Simulation summary

Crystal & Space group & Case & Theory & Remark & top zone-centre optical mode [cm^-1] \\
\hline
TiF2 & R3m & - & r2SCAN+D3(BJ) & without LO-TO splitting & 585 \\
BaCdIn3 & I-4m2 & -1% uniaxial strain along [100] & DFT (PBEsol) & without LO-TO splitting & 164 \\
Mg$_2$PtCu & P4/mmm & - & PET-MAD-S 1.6 (machine-learned potential) & doubtful: it relaxed to a cell whose proportions differ from the given one's by over 8%; without LO-TO splitting & 324 \\
K$_2$MgH$_3$F & Immm & +2% biaxial (001) strain at constant perpendicular cell length & r2SCAN+D3(BJ) & without LO-TO splitting & 1173 \\